Computed values

Task: estimate the PBEsol result for a thin film exposing the (001) face of Ir-Ni-Ga compound Ir<sub>6</sub>NiGa<sub>5</sub> (about 13 Å thick ({110} on the underlying cubic axes)).
Answer: DOS within ~0.2 eV of E<sub>F</sub> 0.628 states/eV per atom, spin polarization ratio near the Fermi energy -6.15 % and largest atomic spin magnetic moment 0.367 μB

Q: What does PBEsol give for tetragonal Pd-Cu compound Pd<sub>4</sub>Cu in I4/mmm, no. 139?
A: The DOS within ~0.2 eV of E<sub>F</sub> is 1.671 states/eV per atom.

Task: estimate the r2SCAN+rVV10 result for a (10-10)-oriented surface of hexagonal V<sub>2</sub>ZnN (vanadium zinc nitride) in P6<sub>3</sub>/mmc, no. 194 (9.9 Å film).
Answer: DOS within ~0.2 eV of E<sub>F</sub> 0.563 states/eV per atom

Q: What does r2SCAN+rVV10 give for rhombohedral Ni-Ag-Cu compound NiAgCu<sub>5</sub> in R3m, no. 160?
A: The DOS within ~0.2 eV of E<sub>F</sub> is 0.415 states/eV per atom, the spin polarization ratio near the Fermi energy is -21.81 % and the largest atomic spin magnetic moment is 0.400 μB.

Q: What does BEEF-vdW give for a tetragonal Re-Ga compound ReGa<sub>3</sub>(100) slab in P4<sub>2</sub>/mnm, no. 136 (9.7 Å film)?
A: The DOS within ~0.2 eV of E<sub>F</sub> is 0.481 states/eV per atom.

Q: What does PBEsol give for a (11-20)-oriented surface of trigonal Ti<sub>3</sub>WAl<sub>2</sub>C<sub>2</sub> (titanium tungsten aluminum carbide) in P3m1, no. 156 (7.5 Å film)?
A: The DOS within ~0.2 eV of E<sub>F</sub> is 0.600 states/eV per atom.

Task: estimate the HSEsol result for tetragonal Zr-Ru compound Zr<sub>4</sub>Ru in I4/m, no. 87.
Answer: DOS within ~0.2 eV of E<sub>F</sub> 0.877 states/eV per atom

Task: estimate the PBEsol result for a tetragonal Mo-Ir compound MoIr(110) slab in P4/mmm, no. 123 (3.9 Å film) (remark: doubtful).
Answer: DOS within ~0.2 eV of E<sub>F</sub> 1.028 states/eV per atom

Task: estimate the HSE06 result for a hexagonal Sc<sub>2</sub>GeN(10-10) slab in P6<sub>3</sub>/mmc, no. 194 (13.9 Å film).
Answer: DOS within ~0.2 eV of E<sub>F</sub> 0.280 states/eV per atom

Q: What does r2SCAN+SOC give for the (010) surface of PtPd5GeSi2 in Amm2 (11.2 Å film)?
A: The DOS within ~0.2 eV of E<sub>F</sub> is 0.255 states/eV per atom.

Q: What does HSE06 give for tetragonal Ti-Mo-Ni compound Ti<sub>3</sub>MoNi<sub>2</sub> in P4/mmm, no. 123?
A: The DOS within ~0.2 eV of E<sub>F</sub> is 0.735 states/eV per atom.

Q: What does LDA give for the (010) surface of La2Fe2Al2C in C2/m (10.5 Å film)?
A: The DOS within ~0.2 eV of E<sub>F</sub> is 0.878 states/eV per atom.

Task: estimate the PBEsol+SOC result for tetragonal Sc-V-Fe compound ScVFe<sub>2</sub> in P4/mmm, no. 123.
Answer: DOS within ~0.2 eV of E<sub>F</sub> 0.633 states/eV per atom

Q: What does HSE06 give for an orthorhombic Y-Ni-Al compound YNiAl<sub>2</sub>(100) slab in Cmmm, no. 65 (10.4 Å film)?
A: The DOS within ~0.2 eV of E<sub>F</sub> is 0.614 states/eV per atom.

Task: estimate the HSE06 result for a (10-10)-oriented surface of hexagonal NbMoSi (niobium molybdenum silicide) in P-62m, no. 189 (11.9 Å film).
Answer: DOS within ~0.2 eV of E<sub>F</sub> 0.400 states/eV per atom

Q: What does BLYP give for MoNi2 in P6/mmm?
A: The DOS within ~0.2 eV of E<sub>F</sub> is 0.862 states/eV per atom and the average electron speed at the Fermi level is 4.132 10⁵ m/s.

Q: What does r2SCAN+SOC give for tetragonal Co-Pt compound Co<sub>3</sub>Pt<sub>5</sub> in P4/mmm, no. 123?
A: The DOS within ~0.2 eV of E<sub>F</sub> is 0.783 states/eV per atom, the largest atomic spin magnetic moment is 2.168 μB and the max. abs. orbital moment on a single atom is 0.083 μB.

Task: estimate the LDA result for a tetragonal Ag-Cu-Zn compound AgCu<sub>4</sub>Zn<sub>5</sub>(101) slab in P4/mmm, no. 123 (11.2 Å film).
Answer: DOS within ~0.2 eV of E<sub>F</sub> 0.265 states/eV per atom

Task: estimate the rev-vdW-DF2 result for an orthorhombic dinickel silicide(010) slab in Pmmn, no. 59 (3.8 Å film).
Answer: DOS within ~0.2 eV of E<sub>F</sub> 1.002 states/eV per atom

Task: estimate the HSE06 result for a tetragonal Ta-Mo-Fe compound Ta<sub>3</sub>Mo<sub>2</sub>Fe(110) slab in P4/mmm, no. 123 (4.5 Å film).
Answer: DOS within ~0.2 eV of E<sub>F</sub> 0.676 states/eV per atom, spin polarization ratio near the Fermi energy -26.42 % and largest atomic spin magnetic moment 2.661 μB

Task: estimate the r2SCAN result for the (110) surface of Fe5Co3Pt2 in P4/mmm (7.7 Å film).
Answer: DOS within ~0.2 eV of E<sub>F</sub> 0.537 states/eV per atom and largest atomic spin magnetic moment 3.428 μB

Task: estimate the rev-vdW-DF2 result for hexagonal BaPdAs (barium palladium arsenide) in P-6m2, no. 187.
Answer: DOS within ~0.2 eV of E<sub>F</sub> 0.668 states/eV per atom and average electron speed at the Fermi level 4.298 10⁵ m/s

Q: What does r2SCAN+SOC give for a (100)-oriented surface of tetragonal Zr<sub>2</sub>PtSi<sub>2</sub> (zirconium platinum silicide) in P4/mbm, no. 127 (9.5 Å film)?
A: The DOS within ~0.2 eV of E<sub>F</sub> is 0.470 states/eV per atom.

Q: What does r2SCAN give for a thin film exposing the (100) face of Mn-Pt-Zn compound Mn<sub>2</sub>Pt<sub>5</sub>Zn (about 8 Å thick ({110} on the underlying cubic axes), with V for the outermost Mn)?
A: The DOS within ~0.2 eV of E<sub>F</sub> is 0.547 states/eV per atom, the spin polarization ratio near the Fermi energy is 27.04 % and the largest atomic spin magnetic moment is 4.166 μB.

Task: estimate the PBEsol result for a hexagonal niobium metal(10-10) slab in P6<sub>3</sub>/mmc, no. 194 (4.7 Å film).
Answer: DOS within ~0.2 eV of E<sub>F</sub> 1.706 states/eV per atom

Q: What does optB88-vdW give for a (001)-oriented surface of tetragonal TiVGe (titanium vanadium germanide) in I4/mmm, no. 139 (13.8 Å film)?
A: The DOS within ~0.2 eV of E<sub>F</sub> is 0.794 states/eV per atom.

Task: estimate the HSE12s result for the (110) surface of Ti2MoPd in Fm-3m (4.4 Å film).
Answer: DOS within ~0.2 eV of E<sub>F</sub> 0.660 states/eV per atom

Q: What does PBEsol give for NbIr3 in Pm-3m?
A: The DOS within ~0.2 eV of E<sub>F</sub> is 0.391 states/eV per atom and the average electron speed at the Fermi level is 6.101 10⁵ m/s.

Q: What does optB86b-vdW give for a thin film exposing the (100) face of Fe-Pt-Ni compound FePtNi (about 8 Å thick (on the ordered crystal's own axes))?
A: The DOS within ~0.2 eV of E<sub>F</sub> is 1.013 states/eV per atom, the spin polarization ratio near the Fermi energy is -63.68 % and the largest atomic spin magnetic moment is 2.956 μB.

Q: What does r2SCAN give for a (100)-oriented surface of monoclinic Ta<sub>2</sub>CoSi<sub>2</sub> (tantalum cobalt silicide) in C2/m, no. 12 (16.8 Å film)?
A: The DOS within ~0.2 eV of E<sub>F</sub> is 0.539 states/eV per atom.

Task: estimate the PBEsol result for an orthorhombic Zr-Sn compound Zr<sub>2</sub>Sn(100) slab in Pnma, no. 62 (8.9 Å film).
Answer: DOS within ~0.2 eV of E<sub>F</sub> 1.205 states/eV per atom

Task: estimate the BLYP result for the (110) surface of WRu2Zn in Fm-3m (6.4 Å film) (remark: doubtful).
Answer: DOS within ~0.2 eV of E<sub>F</sub> 0.917 states/eV per atom